First-principles data

According to r²SCAN+rVV10, Ba2F18Na3Th3 in Cm, #8 has a net spin moment of 0.00 μ_B/atom.